Simulation summary

- Li2Ba2AsP in P-6m2: r2SCAN+rVV10 shifted to the HSE06 gap computed onset–gap separation (E_onset − E_gap) 0.04 eV, direct absorption edge (α = 10 μm⁻¹) 2.23 eV, direct absorption coefficient at 589 nm 4.2 per μm, ideal solar cell efficiency for a 0.5 μm thick absorber with direct absorption only 28.2 %
- LiAgSb2Se4 in P2/m: r2SCAN shifted to the HSE06 gap computed onset–gap separation (E_onset − E_gap) 0.77 eV, direct absorption edge (α = 10 μm⁻¹) 1.55 eV, direct absorption coefficient at 589 nm 36 per μm, ideal solar cell efficiency for a 0.5 μm thick absorber with direct absorption only 4.4 %
- CsFeP2S7 in C2: r2SCAN+rVV10 shifted to the HSE06 gap computed onset–gap separation (E_onset − E_gap) 0.07 eV, direct absorption edge (α = 10 μm⁻¹) 2.48 eV, direct absorption coefficient at 589 nm 0.00 per μm, ideal solar cell efficiency for a 0.5 μm thick absorber with direct absorption only 17.1 %
- Sr2AgUS5 in Cmc21: r2SCAN+rVV10 shifted to the HSE06 gap computed onset–gap separation (E_onset − E_gap) 0.14 eV, direct absorption edge (α = 10 μm⁻¹) 2.51 eV, direct absorption coefficient at 589 nm 3.2 per μm, ideal solar cell efficiency for a 0.5 μm thick absorber with direct absorption only 24.7 %
- Pr4V5Si4O22 in P-1: r2SCAN+U shifted to the HSE06 gap (remark: 4f levels left out) computed onset–gap separation (E_onset − E_gap) 0.00 eV, direct absorption edge (α = 10 μm⁻¹) 1.36 eV, direct absorption coefficient at 589 nm 11 per μm, ideal solar cell efficiency for a 0.5 μm thick absorber with direct absorption only 32.5 %
- CsK3Zn2Sn2 in Pm: r2SCAN shifted to the HSE06 gap computed onset–gap separation (E_onset − E_gap) 0.22 eV, direct absorption edge (α = 10 μm⁻¹) 1.74 eV, direct absorption coefficient at 589 nm 38 per μm, ideal solar cell efficiency for a 0.5 μm thick absorber with direct absorption only 18.1 %
- CeBr4 in C2/m: r2SCAN+rVV10 shifted to the HSE06 gap computed onset–gap separation (E_onset − E_gap) 0.05 eV, direct absorption edge (α = 10 μm⁻¹) 2.18 eV, direct absorption coefficient at 589 nm 1.9 per μm, ideal solar cell efficiency for a 0.5 μm thick absorber with direct absorption only 20.4 %
- BiCrNbO6 in Cmm2: r2SCAN+U shifted to the HSE06 gap computed onset–gap separation (E_onset − E_gap) 0.71 eV, direct absorption edge (α = 10 μm⁻¹) 2.04 eV, direct absorption coefficient at 589 nm 9.6 per μm, ideal solar cell efficiency for a 0.5 μm thick absorber with direct absorption only 14.0 %
- NiSc7I12 in R-3: r2SCAN+rVV10 shifted to the HSE06 gap computed onset–gap separation (E_onset − E_gap) 0.04 eV, direct absorption edge (α = 10 μm⁻¹) 1.36 eV, direct absorption coefficient at 589 nm 23 per μm, ideal solar cell efficiency for a 0.5 μm thick absorber with direct absorption only 29.6 %
- Fe3O2F4 in Cmmm: r2SCAN+U shifted to the HSE06 gap computed onset–gap separation (E_onset − E_gap) 1.10 eV, direct absorption edge (α = 10 μm⁻¹) 3.66 eV, direct absorption coefficient at 589 nm 0.0086 per μm, ideal solar cell efficiency for a 0.5 μm thick absorber with direct absorption only 5.8 %
- BaMgCdAs2 in P3m1: r2SCAN+rVV10 shifted to the HSE06 gap computed onset–gap separation (E_onset − E_gap) 0.09 eV, direct absorption edge (α = 10 μm⁻¹) 2.41 eV, direct absorption coefficient at 589 nm 5.5 per μm, ideal solar cell efficiency for a 0.5 μm thick absorber with direct absorption only 30.2 %
- Li2PbMgO4 in I-4m2: r2SCAN shifted to the HSE06 gap computed onset–gap separation (E_onset − E_gap) 0.60 eV, direct absorption edge (α = 10 μm⁻¹) 3.52 eV, direct absorption coefficient at 589 nm 0.00 per μm, ideal solar cell efficiency for a 0.5 μm thick absorber with direct absorption only 2.5 %